Simulation summary

compound; case; theory; remark; average bond length for the stretching mode [Å]; longitudinal Cartesian force constant between the bonded atoms [eV/Å²]
a-SiO2 (4.1 OH/nm²); "band of the Si-O stretch of OH bonded to Si (mixed with the bend of OH bonded to Si; motion of the slab's own bonds; the higher in wavenumber of 2 such; one mode per cell) at the reacting site after the step O-H* + SiCl4 → O-SiCl3* + HCl, 1.5 nm² surface cell"; r²SCAN+rVV10; "one small patch, and a learned potential made the glass; the product may have lower forms"; 1.630; 26.0